| Formula | Case | Functional | Remark | Result |
|---|---|---|---|---|
| Mo(110), with half a layer of O in threefold hollows (2×1) | reaction HfCl4 → HfCl3* + Cl* at a full inhibitor layer of aniline (bound by aniline → C6H6N* + ½ H2; 3.9 per nm²), less one molecule per cell,, 1.82 nm² cell | r2SCAN+rVV10 | - | q$_{Bader}$ of the reacting Mo atom at the transition state 0.38 e; q$_{Bader}$ of the reacting O atom at the transition state -1.24 e; q$_{Bader}$ of the reacting Hf atom at the transition state 2.51 e; q$_{Bader}$ of the reacting Cl atom at the transition state -0.62 e |
| amorphous Al2O3 with 7.2 OH per nm², carrying the product of O-H* + MoO2Br2 → O-MoO2Br* + HBr | reaction MoO2Br* + H2 → MoHOBr(OH)*, 1.11 nm² cell | r2SCAN+rVV10 | one patch of a glass that a learned potential made; the slab has a lower form | q$_{Bader}$ of the reacting Mo atom at the transition state 2.52 e; q$_{Bader}$ of the reacting O atom at the transition state -0.99 e |
| bare Ru(10-10) | reaction MoO2Cl2 → MoO2Cl* + Cl* at a full inhibitor layer of (dimethylamino)trimethylsilane (bound by SiMe3(NMe2) → SiC5H14N* + ½ H2; 2.2 per nm²), 0.92 nm² cell | r2SCAN+rVV10 | r2SCAN+rVV10's magnetism here may be an artefact | q$_{Bader}$ of the reacting Mo atom at the transition state 1.83 e; q$_{Bader}$ of the reacting Cl atom at the transition state -0.52 e |
| Cu2O(100) with 5.6 bridging OH per nm² (a model of copper's native oxide), carrying the product of O-H* + MoOCl4 → O-MoOCl3* + HCl | reaction MoOCl3* + H2 → MoHOCl2* + HCl, 1.43 nm² cell | r2SCAN+rVV10 | the precursor's own reaction is doubtful | q$_{Bader}$ of the reacting Mo atom at the transition state 2.20 e; q$_{Bader}$ of the reacting Cl atom at the transition state -0.50 e |
| a-WO$_{3}$ (4.1 OH nm⁻²), modelling the native oxide of tungsten, bearing the surface product of O-H* + MoOF$_{4}$ → O-MoOF$_{3}$* + HF | reaction MoOF3* + H2 → MoHOF2* + HF, 1.46 nm² surface unit cell | r2SCAN+rVV10 | one patch of a glass that a learned potential made; the precursor's own reaction is doubtful | q$_{Bader}$ of the reacting Mo atom at the transition state 2.88 e; q$_{Bader}$ of the reacting F atom at the transition state -0.71 e |
| clean TiN(100) | reaction Mo(CO)6 → Mo(CO)5* + CO* at a full inhibitor layer of 2,2,6,6-tetramethyl-3,5-heptanedione (enol) (bound by Hthd → C11H19O2* + ½ H2; 1.7 per nm²), 1.78 nm² surface unit cell | r2SCAN+rVV10 | an unconfirmed saddle | q$_{Bader}$ of the reacting Mo atom at the transition state 1.44 e; q$_{Bader}$ of the reacting C atom at the transition state 0.67 e |
| amorphous Si3N4 with 4.3 NH2 and 4.3 NH per nm², carrying the product of N-H* + MoO2(acac)2 → N-MoO2(acac)* + Hacac | reaction MoO2(acac)* + H2 → MoHO2* + Hacac, 2.33 nm² cell | r2SCAN+rVV10 | one patch of a glass that a learned potential made; the precursor's own reaction is doubtful; the reference surface relaxed to a lower form; the slab has a lower form | q$_{Bader}$ of the reacting Mo atom at the transition state 2.55 e |
| amorphous Ta$_{2}$O$_{5}$ carrying chemisorbed O-MoO$_{2}$(acac)* (from MoO$_{2}$(acac)2 + O-H*, Hacac eliminated), 4.7 OH per nm² | reaction MoO2(acac)* + H2 → MoHO(OH)(acac)*, 1.27 nm² surface unit cell | r2SCAN+rVV10 | one patch of a glass that a learned potential made; the precursor's own reaction is doubtful; the reference surface relaxed to a lower form; the slab has a lower form | q$_{Bader}$ of the reacting Mo atom at the transition state 2.75 e; q$_{Bader}$ of the reacting O atom at the transition state -0.95 e |